DFT results

crystal & symmetry & system & method & remark & formation energy [eV] \\
\hline
NaAg$_2$SbBr$_6$ & R3 & neutral Ag-site vacancy (site 1 of 2), 30-atom cell, from the pure elements & HSE06 & doubtful: it includes the strain energy of another functional's geometry & 1.46 \\
Ga5AlSn & P4/mmm & neutral Ga-on-Sn antisite, 28-atom cell, from the pure elements & LDA & doubtful: it includes the strain energy of another functional's geometry & 0.09 \\
In2PAs & Pm & neutral As vacancy (site 1 of 3), 24-atom cell, from the pure elements & r2SCAN & - & 2.79 \\
ZrTiCSe & P$\bar{6}$m2 & neutral Se-site vacancy (next to 6 Zr), 32-atom cell, from the pure elements & PBEsol & - & 3.60 \\
ZrRh5Si & P4/mmm & neutral Rh-on-Si antisite, 28-atom cell, from the pure elements & PET-OMat-S (machine-learned potential) & - & 3.74 \\
In$_5$Ga$_3$P$_8$ (indium gallium phosphide) & Cm & neutral In-site vacancy (site 3 of 5), 32-atom cell, from the pure elements & MACE-MPA-0 (machine-learned potential) & - & 2.67 \\
Cu$_{14}$ZnGe (copper zinc germanide) & Amm2 & neutral Cu-site vacancy (site 4 of 7), 48-atom cell, from the pure elements & LDA & doubtful: it includes the strain energy of another functional's geometry & 1.66 \\
GaAlPSb & P2/m & neutral antisite P on the Sb sublattice, 32-atom cell, from the pure elements & HSE06 & doubtful: it includes the strain energy of another functional's geometry & -0.93 \\
In$_4$NP$_3$ & Amm2 & neutral N-site vacancy, 32-atom cell, from the pure elements & PET-OMat-S (machine-learned potential) & - & 0.40 \\
MoSiC$_2$ & R3m & neutral Mo interstitial, 32-atom cell, from the pure elements & TM & doubtful: it includes the strain energy of another functional's geometry & 1.28 \\
Ni$_4$Ag$_3$In$_3$ intermetallic & P$\bar{3}$m1 & neutral Ni interstitial, 30-atom cell, from the pure elements & r2SCAN & - & -0.20 \\
Pb5S2SeTe2 & C2/m & neutral Se-on-Pb antisite (next to 2 S, 1 Se and 3 Te), 30-atom cell, from the pure elements & HSE06 & doubtful & 1.95 \\